First-principles data

crystal; symmetry; case; theory; energy gap E_g of the band structure used, at the HSE06+SOC level [eV]
Y2CI2; #164; temperature: 300, bands: hse06, carriers: electrons, doping: 19; r²SCAN's bands fitted to HSE06's (with spin-orbit coupling); 0.72
CsCuO2; Cmcm; -; r²SCAN's bands fitted to HSE06's (with spin-orbit coupling); 3.06
K2TiWN4; I-4; temperature: 300, bands: hse06, carriers: holes, doping: 19; r²SCAN's bands fitted to HSE06's (with spin-orbit coupling); 2.95
Ge2BiP3; #62; temperature: 300, bands: hse06, carriers: holes, doping: 19; r²SCAN's bands fitted to HSE06's (with spin-orbit coupling); 1.57
KGaSbH; #31; temperature: 300, bands: hse06, carriers: electrons, doping: 19; r²SCAN's bands fitted to HSE06's (with spin-orbit coupling); 1.53
PdPtSBr2; Cm; temperature: 300, bands: hse06, carriers: electrons, doping: 19; r²SCAN's bands fitted to HSE06's (with spin-orbit coupling); 1.56
monoclinic NaSbS2; C2/c; temperature: 300, bands: hse06, carriers: holes, doping: 19; r²SCAN's bands fitted to HSE06's (with spin-orbit coupling); 1.51
Au3NbTe4; #215; temperature: 300, bands: hse06, carriers: electrons, doping: 19; r²SCAN's bands fitted to HSE06's (with spin-orbit coupling); 1.50
InSbO4; #109; temperature: 300, bands: hse06, carriers: holes, doping: 19; r²SCAN's bands fitted to HSE06's (with spin-orbit coupling); 2.32
SrAlSiH; #156; -; r²SCAN's bands fitted to HSE06's (with spin-orbit coupling); 1.12
KBeB2N3; #63; temperature: 300, bands: hse06, carriers: holes, doping: 19; r²SCAN's bands fitted to HSE06's (with spin-orbit coupling); 2.91
Na2ZnS2; #72; temperature: 300, bands: hse06, carriers: holes, doping: 19; r²SCAN's bands fitted to HSE06's (with spin-orbit coupling); 3.47
Na3SbS3; #198; -; r²SCAN's bands fitted to HSE06's (with spin-orbit coupling); 3.17
2H-MoSeS; -; temperature: 300, bands: hse06, carriers: holes, doping: 19; r²SCAN's bands fitted to HSE06's (with spin-orbit coupling); 1.29
LaH3; #185; temperature: 300, bands: hse06, carriers: holes, doping: 19; r²SCAN's bands fitted to HSE06's (with spin-orbit coupling); 1.45
Li2CoRhS4; #164; temperature: 300, bands: hse06, carriers: holes, doping: 19; r²SCAN's bands fitted to HSE06's (with spin-orbit coupling); 1.74
Rb2CaBiI; #129; temperature: 300, bands: hse06, carriers: electrons, doping: 19; r²SCAN's bands fitted to HSE06's (with spin-orbit coupling); 1.40
BaAlGeH; P3m1; temperature: 300, bands: hse06, carriers: holes, doping: 19; r²SCAN's bands fitted to HSE06's (with spin-orbit coupling); 1.14
ZnICl; #137; temperature: 300, bands: hse06, carriers: holes, doping: 19; r²SCAN's bands fitted to HSE06's (with spin-orbit coupling); 3.65
CsICl2; #166; temperature: 300, bands: hse06, carriers: holes, doping: 19; r²SCAN's bands fitted to HSE06's (with spin-orbit coupling); 3.17
Sc4C3; #220; temperature: 600, bands: hse06, carriers: electrons, doping: 19; r²SCAN's bands fitted to HSE06's (with spin-orbit coupling); 1.04
LiNbCl6; #148; temperature: 900, bands: hse06, carriers: holes, doping: 19; r²SCAN's bands fitted to HSE06's (with spin-orbit coupling); 3.09
YHTe; #187; temperature: 300, bands: hse06, carriers: holes, doping: 19; r²SCAN's bands fitted to HSE06's (with spin-orbit coupling); 2.11
MgZnO2; Pmc21; temperature: 300, bands: hse06, carriers: holes, doping: 19; r²SCAN's bands fitted to HSE06's (with spin-orbit coupling); 3.84